Computed values

zinc cyanamide [No. 122] was studied in HSE06 (remark: without LO-TO splitting), where its ω_max(Γ) equals 2133 cm-1. Within HSE06, Ce3GaN [Pm-3m] (remark: doubtful) is found to have a formation energy per atom of -1.4 eV per atom. KHg2InSe4 [No. 23] was studied in r2SCAN+D3(BJ)-ATM, where its cell volume per atom equals 30 Å^3/atom. SrTaN2 [R-3m] (on the lattice of CaTaN2) was studied in PBEsol, where its electronic DOS in a window of about ±0.2 eV centered on the Fermi energy equals 0.317 states/eV per atom and its mean Fermi velocity ⟨v_F⟩ equals 6.139 10⁵ m/s. CsMg4PAs2 [No. 123] was studied in optPBE-vdW, where its B_0 equals 30 GPa. ZrTiClF5 [No. 107] was studied in HSE06 (remark: not the ground state), where its calculated VBM–CBM gap equals 2.0 eV. Cd2Mg5Se7 [No. 160] was studied in MACE-MPA-0+D3(BJ) (machine-learned potential) (remark: without LO-TO splitting), where its ω_max(Γ) equals 319 cm-1. Within PBEsol, MgZnHfO4 [No. 8] is found to have a longitudinal wave velocity of the polycrystalline aggregate of 5.947 km/s, a polycrystalline shear wave velocity of 2.962 km/s and a Debye temperature from elastic constants of 422.8 K. Within r2SCAN-L, Al4SnSiS2 [No. 82] is found to have an effective mass of electrons of 0.38 m_e. Within MACE-MPA-0 (machine-learned potential), LaZr3 [No. 65] is found to have a B_0 of 72 GPa. Within MACE-MPA-0+D3(BJ) (machine-learned potential), LiSiNO [No. 59] is found to have a B_0 of 176 GPa. ThOHI [No. 166] was studied in r2SCAN+D3(BJ), where its cell volume per atom equals 20 Å^3/atom. Within PET-OMAD-S (machine-learned potential), Zr3BC3 [P4/mmm] is found to have a G_H of 119.6 GPa, a Young's modulus (Voigt–Reuss–Hill average) of 297.1 GPa, an elastic modulus C11 of 360.9 GPa, an elastic modulus C12 of 134.6 GPa, an elastic modulus C13 of 55.19 GPa and an elastic modulus C33 of 523.3 GPa. InAl3P3Sb [Pmm2] was studied in WC, where its calculated lowest direct bandgap equals 0.873 eV. Within HISS, Co2HfSi2 [I4/mmm] (-2% biaxial strain in the (110) plane) is found to have a minimum optical phonon frequency ω_min at the Γ point (imaginary modes negative) of 145.9 cm-1. Within HSE06, ZrIrCu [No. 63] (P = 5 GPa) is found to have a minimum optical phonon frequency ω_min at the Γ point (imaginary modes negative) of 90.98 cm-1. Within LDA, Ga2TeSe [No. 160] ((0001)-plane biaxial strain: -1.5%) is found to have a strain energy per atom of 3.960 meV per atom and an average in-plane normal stress (+ tensile, − compressive) of -1.602 GPa. Na2LiInBr2Cl4 [No. 1] ([100] axis strained uniaxially by +1.6%) was studied in LDA, where its strain energy per atom equals 0.627 meV per atom and its longitudinal stress in uniaxial tension (+) or compression (−) equals 0.511 GPa. Ba2BiO6 [No. 225] was studied in r²SCAN (remark: doubtful: a missing or small moment may come from starting with too little spin, or none), where its electronic DOS in a window of about ±0.2 eV centered on the Fermi energy equals 1.317 states/eV per atom. Zr2TaNbO8F2 [No. 3] (under biaxial strain of +2.25% in the (001) plane, other dimensions fixed) was studied in DD-RSH-CAM, where its calculated lowest direct bandgap equals 6.304 eV. WMoRh2 [No. 47] was studied in r²SCAN, where its electron-phonon resistivity at 300 K equals 8 μΩ·cm. Co3NiGa4Ge4 [No. 121] was studied in PBEsol (remark: not the ground state), where its magnetization M equals 0.1 μ_B/atom. BAl2As2Sb [No. 6] was studied in r²SCAN, where its calculated lowest direct bandgap equals 1.269 eV. Within HSE06, Ba6In2ON [Fm-3m] is found to have a formation energy per atom of -0.8 eV per atom. Within HSE06, ZrPdNiSn [No. 216] is found to have an elastic modulus C44 of 70.08 GPa and a Poisson's ratio from the Hill-averaged bulk and shear moduli of 0.385. CdZn4Se2Te3 [No. 160] was studied in HSE06, where its formation energy per atom equals -0.7 eV per atom. Within rVV10, ScFBrI [No. 160] (remark: doubtful) is found to have a harmonic average of the effective mass of holes over crystal directions of 0.595 m_e. Within HSE06, Cu3Au-type HfPt3 ((001)-plane biaxial strain: -2.25%) is found to have a minimum optical phonon frequency ω_min at the Γ point (imaginary modes negative) of 108.7 cm-1. Ti2RuPdGa2 [No. 187] (P = 12 GPa) was studied in HSEsol, where its calculated VBM–CBM gap equals 0.0 eV. Within SOGGA, SrMgPd6 [No. 123] is found to have a calculated VBM–CBM gap of 0.0 eV. Within mBEEF, half-Heusler MgCuSb is found to have a formation energy per atom of -0.4 eV per atom. Within r²SCAN, Sr3TiAl2O9 [P-3m1] (-0.5% biaxial strain in the (0001) plane) is found to have an electronic DOS in a window of about ±0.4 eV centered on the Fermi energy of 0.543 states/eV per atom, a strain energy per atom of 0.611 meV per atom and an average in-plane normal stress (+ tensile, − compressive) of -1.818 GPa.